Computed values

Task: estimate the r2SCAN+D3(BJ) result for tetragonal Cs2K2OAt2 in I4/mmm, No. 139 (using the Cs2Rb2OAt2 cell parameters).
Answer: static dielectric constant 8

Task: estimate the r²SCAN result for monoclinic magnesium indate (MgIn2O4) in P21/m, No. 11.
Answer: static dielectric constant 10

Q: What does GGA-PBEsol give for ilmenite-type LiNbO3 in R-3?
A: The static dielectric constant is 22.
Measurements on LiNbO3 (R3c) find a static permittivity of 28 (single crystal, along polar axis).

Task: estimate the GGA-PBEsol result for tetragonal indium orthophosphate (InPO4) in I-4, No. 82.
Answer: static dielectric constant 5

Task: estimate the r2SCAN+D4 result for tetragonal Cs2SeI4 in I4/mmm, No. 139.
Answer: static dielectric constant 7

Q: What does r²SCAN give for orthorhombic barium trisulfide (BaS3) in Aea2, No. 41 ([010] axis strained uniaxially by +2.4%)?
A: The static dielectric constant is 9.

Task: estimate the GGA-PBEsol result for monoclinic CsZnAs in C2/m, No. 12 (remark: doubtful).
Answer: static dielectric constant 12

Q: What does r²SCAN give for rhombohedral CdGa4P4S in R3m, No. 160?
A: The static dielectric constant is 11.